Simulation summary

zinc-blende InP (No. 216), pair made of Mg on the In site and Si on the In site (Mg_In–Si_In), charge 0, Cs symmetry, local vibrational mode: the 7th highest of 12 found about its light atoms, mostly of atoms other than the defect's Si and Mg, in a phonon gap / r2SCAN (remark: its lab check passed, but had no case like this; further local modes may be missing) / harmonic wavenumber 273 cm-1 / harmonic wavenumber (²⁶Mg in place of ²⁴Mg at the defect's Mg) 273 cm-1
complex of one oxygen vacancy and 2 hydrogen atoms near the interface of orthorhombic-phase Hf0.5Zr0.5O2(100) on amorphous Al2O3, 0.7 Å from interface 1 on the amorphous Al2O3 side / HISS (remark: one site in one model; a metastable level in HSE06; the same calculation in HSE06 missed its lab check) / transition level above valence band of orthorhombic Hf0.5Zr0.5O2 (+2/+1) 5.77 eV / transition level above valence band of orthorhombic Hf0.5Zr0.5O2 (+1/0) 3.20 eV
the gas-phase ligand exchange W(CH3)6 + Zn(C2H5)2 → W(C2H5)(CH3)5 + Zn(C2H5)(CH3) / PBE0-D3(BJ)//ωB97X-D3(BJ) (remark: not checked against measurements) / transition-state enthalpy at 298 K (relative to the separated reactants, singlet path, step 1 of 2) 9.1 kJ/mol
RhSi (Pnma), interstitial Cl, another low site, Cl takes a site of Si and pushes that atom out, Cl next to 6 Rh and 1 Si, host Si displaced off the lattice sites, 0.48 Å from the nearest ideal Si site / r2SCAN / vibrational energy ħω of Cl in the fixed host (lowest of three modes) 27 meV / vibrational energy ħω of Cl in the fixed host (middle of three modes) 36 meV / vibrational energy ħω of Cl in the fixed host (highest of three modes) 42 meV
indium zinc oxide (amorphous, 2 In per 1 Zn), O atom (neighbours In at 2.08 Å (which has 6 O), In at 2.12 Å (5 O), In at 2.14 Å (5 O)), sample 4, generated by quenching, no defect introduced / HSE06 ΔSCF on r²SCAN geometries (remark: not checked against measurements; a learned potential made the glass) / core-level O 1s binding-energy shift (relative to its element's mean in the defect-free film) -0.66 eV
As dangling bond (backed by one Al, one Ga and one In) with added Cl near the interface of Al2O3 on As-terminated In0.5Ga0.5As(001), depth 1.1 Å in the In0.5Ga0.5As, upper As-terminated (001) face against Al2O3, interface 1 / r2SCAN (remark: one site in one model; the site was built around H, so may be tight; a lower structure may be missing; the passivant doesn't stay bonded at the defect; the defect moves or rebonds away from this site; not checked against measurements) / passivation reaction energy (negative if exothermic) exchanging atoms with Cl2 molecules (Fermi level at mid-gap of In0.5Ga0.5As) -2.21 eV / passivation reaction energy (negative if exothermic) from HCl, releasing 1/2 H2 (Fermi level at mid-gap of In0.5Ga0.5As) -1.24 eV
cluster of 2 tungsten atoms on the bare La2O3(0001) surface, hexagonal polymorph, no reaction with the surface / r²SCAN+rVV10 (remark: this method missed its lab check) / energy of the heaped or upright form less the flat-lying form 1.93 eV
Pb_1 on Pd(100) / r²SCAN+rVV10 (remark: this method missed its lab check on barriers; the slab's magnetism may be an artefact) / hopping diffusion barrier in the easiest direction 0.692 eV / barrier for exchange with a surface atom 1.085 eV
AlAs (F-43m), under a constant hydrostatic pressure of 8 GPa, in tension along [111], other stresses relaxed, stress and strain counted from the hydrostatic state / PBEsol / true tensile stress (at 1% tensile strain) 1.39 GPa / true tensile stress (at 2.5% tensile strain) 3.48 GPa / true tensile stress (at 5% tensile strain) 7.00 GPa / true tensile stress (at 7.5% tensile strain) 10.5 GPa / true tensile stress (at 10% tensile strain) 13.9 GPa / true tensile stress (at 12.5% tensile strain) 17.0 GPa
intermediate of the gas-phase ligand exchange Co(Me-amd)2 + Zn(C2H5)2 → Co(Me-amd)(C2H5) + Zn(Me-amd)(C2H5), quartet, with both the old and the new bonds; Me-amd: N,N'-dimethylacetamidinate / PBE0-D3(BJ)//ωB97X-D3(BJ) (remark: not checked against measurements) / enthalpy at 298 K relative to the separated reactants -72.9 kJ/mol
a Si dangling bond (backed by two Si and one Ge) near the interface of SiO2 on Si0.5Ge0.5(001) strained to Si, 0.8 Å into the Si0.5Ge0.5 from interface 2, total charge 0, reaction: Si• + HCl → Si-Cl + H / LC-ωPBE + transition-state theory with a kT/h prefactor (remark: one path at one site in one model; a route with other bond changes is lower; the released atom ends up bonded, not free; not checked against measurements) / log10 of the zero-point-corrected forward rate per second (at 125 °C) 4.3 / log10 of the zero-point-corrected forward rate per second (at 400 °C) 8.0 / log10 of the zero-point-corrected reverse rate per second (at 125 °C) -7.9 / log10 of the zero-point-corrected reverse rate per second (at 400 °C) 0.8
monoclinic HfO2 (No. 14), interstitial Ni atom (Ni_i), net magnetization 0 μB (q = +2), 1 μB (q = +1) / DD-r²SCAN (remark: a lower electronic state was found; such barriers missed their lab check, and real ones can be far lower) / classical capture barrier from the configuration-coordinate curves (electron capture at charge +2) 0.86 eV / Marcus capture barrier (electron capture at charge +2) 0.79 eV
α-Ge, substitutional Pt impurity (Pt_Ge), at the measured lattice, charge -1, spin 1/2, about Cs symmetry, nucleus: Ge with 4 Ge at 2.44 to 2.45 Å, 4.02 Å from the atom with the most spin, mean of 2 alike / DD-PBE0 on HSE06 geometries (remark: sensitive to the k-mesh; rough, as it's sensitive to the k-mesh; the isotropic part lacks core polarization) / isotropic ⁷³Ge hyperfine coupling a -16.9 MHz / axial ⁷³Ge hyperfine coupling b (A∥ = a + 2b) -2.15 MHz
Zn_Al at the 180° domain wall parallel to (10-10) in hexagonal wurtzite AlN, inversion boundary IDB* with zigzag structure, defect with q = -1, periodic wall area 185 Å² per defect, wall moved without bending / r²SCAN+rVV10 (remark: not checked against measurements) / barrier for the same area of wall without the defect 6.034 eV
gas-phase dissociation IrCp(N2) → IrCp + N2 / CCSD(T)//ωB97X-D3(BJ) (remark: not checked against measurements) / bond dissociation energy at 0 K 1.46 eV
amorphous In-Ga-Zn-O (In:Ga:Zn = 2:3:1), O atom (neighbours Ga at 1.86 Å (which has 4 O), In at 2.13 Å (5 O), In at 2.14 Å (6 O); 3.25 Å from the defect) at an O vacancy (charge +2; the missing O was bonded to 2 In and 1 Ga; nearest metals In at 2.1 Å, In at 2.4 Å, Ga at 2.8 Å, Ga at 3.1 Å and Zn at 3.3 Å) / HSE06 on r²SCAN geometries (remark: such values missed their lab check; a learned potential made the glass; includes a lasting rearrangement of the glass) / quadrupole coupling C_Q of ¹⁷O 5.41 MHz / field-gradient asymmetry η 0.75
extra C atom at an interstitial site near the amorphous SiO2/amorphous InGaZnO4 interface, in a-InGaZnO4, 1.4 Å from interface 2, nearest neighbours 1 Ga + 2 O (q = +2) and 2 O + 1 Zn (q = 0) / HSE06 (remark: one site in one model; a metastable level; includes a wider rearrangement of the stack; the defect moves or rebonds away from this site; not converged with the cell's size; this method missed its lab check; includes rebonding) / vertical level above valence band of amorphous InGaZnO4 (charge +1 to 0) 3.08 eV / relaxation energy after the vertical transition (charge +1 to 0) 1.64 eV / vertical level above valence band of amorphous InGaZnO4 (charge 0 to +1) 0.20 eV / relaxation energy after the vertical transition (charge 0 to +1) 1.23 eV / mass-weighted displacement ΔQ between the charge states (+1/0) 13.4 amu^½ Å
β-Si3N4(0001) with 6.0 NH2 and 6.0 NH per nm², gain peak (mostly the N-H stretch of hydrogen-bonded NH bonded to two Si) in the infrared difference spectrum (after less before, reacting groups only, field normal to the surface, 20 cm-1 line width) of the step N-HfCl(NH2)2* + NH3 → N-Hf(NH2)3* + HCl (earlier: HfCl4 binds at N-H and loses Cl as HCl, then NH3 replaces the grafted group's Cl with NH2, releasing HCl (twice)), 1.5 nm² cell / r²SCAN+rVV10 (remark: not checked against measurements; the product may have lower forms) / infrared intensity gained (per cell, as that of one line of the same height) 18 km/mol
wurtzite Al0.67Sc0.33N with Ca on 8.33% of the cation sites and Ti on 8.33% of the cation sites, stress-free, one quasi-random Al24Sc16Ti4Ca4N48 cell, single domain / r2SCAN (remark: not checked against measurements) / elastic constant C11 269 GPa / elastic constant C12 147 GPa / elastic constant C13 127 GPa / elastic constant C33 165 GPa / elastic constant C44 95 GPa
vacuum-separated ZrO2 (101) slab containing 8 cation planes and constructed from the non-centrosymmetric orthorhombic structure (space group Pca2_1), polar axis along c, under +3% biaxial strain, 1 OH⁻ adsorbed on the positive surface and 1 H⁺ on the negative surface per 39 Å² cell / PBEsol on r²SCAN+rVV10 geometries (remark: not checked against measurements; the bare film is only metastable) / energy change from the bare film (per pair of charges put on the faces, taking up H2O, negative if favorable) -2.038 eV
β-Ga2O3 (C2/m), Se on O's site, threefold (two octahedral Ga neighbors) O site, charge +2, Se relaxed off the site, no free-carrier scattering, 1e20 defects/cm³ / r²SCAN + T-matrix and Boltzmann transport (remark: this method missed its lab check on dopants that give free carriers; the defect's scattering is probably a little low; the longest shear waves are probably too slow) / mean phonon-defect scattering rate (1 THz) 2.0 ns⁻¹
Pca2₁ Hf0.5Zr0.5O2 with 6.25% Ba on cation sites, compensated by vacancies on 3.12% of O sites, (001)-oriented film at 0% biaxial strain, single Hf15Zr15Ba2O62 special quasirandom structure / HSE06 on r²SCAN+rVV10 geometries (remark: not checked against measurements) / calculated band gap (counting any defect levels) 5.32 eV
fluorite CaF2, vacant F site (Va_F), net magnetization 1 μB (q = 0), 0 μB (q = -1) / HISS (remark: such barriers missed their lab check, and real ones can be far lower) / classical capture barrier from the configuration-coordinate curves (electron capture at charge 0) 0.01 eV / Marcus capture barrier (electron capture at charge 0) 0.01 eV
aqueous cleavage of the Si-Si bond of SiF-Si at a corner of a ten-atom cage cut from silicon and capped with H, as on a (111) face (a cluster model of silicon) by HF with H3O⁺, associative reaction path, 1 M etchant as a preformed complex, 3 added explicit waters / PBE0-D3(BJ)/SMD//B3LYP-D4 (remark: this method missed its lab check) / Gibbs energy barrier at 25 °C (largest rise from the reactants or any minimum reached first) 131.1 kJ/mol / log10 of the Eyring rate per bond in s⁻¹ (25 °C, 1 mol/L of preassociated etchant) -10.2
cleavage of hydrogen from surface-bound SiH3CH3, with SiH2CH3 and H both staying adsorbed, on Mo5Si3(110) terminated by silicon / rev-vdW-DF2 (remark: this method missed its lab check; the barrier may be too low, as DFT didn't follow the whole path; it probably has a faster way to split) / activation barrier from the adsorbed reactant 0.02 eV / energy of the transition state relative to the gas-phase reactant -1.23 eV
wurtzite AlN (No. 186), pair made of Ge on the Al site and Ti on the Al site (Ge_Al–Ti_Al), charge +1, spin 1/2, about Cs symmetry, nucleus: Al with 4 N at 1.87 to 1.90 Å, 2.97 Å from the atom with the most spin, mean of 2 alike / HSE06 (remark: the isotropic part lacks core polarization) / principal ²⁷Al hyperfine value (smallest in size) 3.69 MHz / principal ²⁷Al hyperfine value (middle in size) 4.04 MHz / principal ²⁷Al hyperfine value (largest in size) 5.92 MHz
oxidation of the Si-Si bond in the silicon cluster model Si(SiH3)3-SiH3 by aqueous H2O2/NH3, +3 explicit H2O, [preassociated etchant] = 1 M, stepwise oxidation / ωB97M-V/SMD//B3LYP-D4 (remark: this method missed its lab check) / Gibbs energy barrier at 25 °C (largest rise from the reactants or any minimum reached first) 76.2 kJ/mol / log10 of the Eyring rate per bond in s⁻¹ (25 °C, 1 mol/L of preassociated etchant) -0.6
polar orthorhombic (Pca21) HfO2 with Ba on 3.12% of the cation sites and W on 3.12% of the cation sites, stress-free, one quasi-random Hf30BaWO64 cell, uniform polarization reversal with the polar and spacer layers swapping roles / PBEsol (remark: not checked against measurements) / switching barrier 60.8 meV per formula unit / energy of the reversed state relative to the start, with the dopants left in place 0.9 meV per formula unit / spontaneous polarization (half the charge switched along c) 53.0 μC/cm²
reaction 5 TiCl4(g) + 3 SiCl4(g) + 16 H2(g) → Ti5Si3(s) + 32 HCl(g) / ωB97M-V with measured sublimation enthalpies and rev-vdW-DF2's formation energy of the solid (remark: this method missed its lab check) / reaction enthalpy at 298 K 21.20 eV
α-quartz SiO2 (P3221), Hf on Si's site next to Zr on Si's site, charge +1, spin 1/2, about C1 symmetry, nucleus: Zr with 6 O at 1.90 to 2.82 Å, part of the defect, 2.19 Å from the atom with the most spin / DD-PBE0 on HSE06 geometries (remark: the isotropic part lacks core polarization) / axial ⁹¹Zr hyperfine coupling b (A∥ = a + 2b) -0.25 MHz
Hf1 O4 Zr1 (No. 7), pair made of W on the Hf site and a vacant Zr site (W_Hf–Va_Zr), polar orthorhombic phase, Hf and Zr in alternate (001) planes, charge -3, spin 1/2, about C1 symmetry, nucleus: O with 1 W at 1.77 Å and 1 Zr at 2.20 Å, 1.77 Å from the atom with the most spin / r²SCAN on HSE06 geometries / quadrupole coupling eQVzz/h of ¹⁷O 1.37 MHz / net spin on the atom (in its Voronoi cell) -0.016 electrons
NbN (P-6m2), interstitial Rh / PBEsol on r²SCAN geometries (remark: not checked against measurements) / solution energy (against bulk Rh) 10.08 eV